Calculated properties

compound  space group  system  functional  remark  result
ordered ScP0.5As0.5  No. 123  Sn on the As site, substituted fraction x = 1/8  DFT (r2SCAN)  -  ΔE_sub 3.04 eV
Mg3La2Zn3  R3m  (11-20) surface, 5.0 Å film  SG4  doubtful  electronic density of states near the Fermi level (within about 0.2 eV) 0.753 states/eV per atom
Sc4GaAl2N7 (scandium gallium aluminum nitride)  No. 8  Pb on the Sc site (site 3 of 4), substituted fraction x = 1/12  DFT-PBEsol  -  ΔE_sub 7.85 eV
Ag2Cu2In  R-3m  -  DFT (LDA)  -  calculated band-gap energy 0.00 eV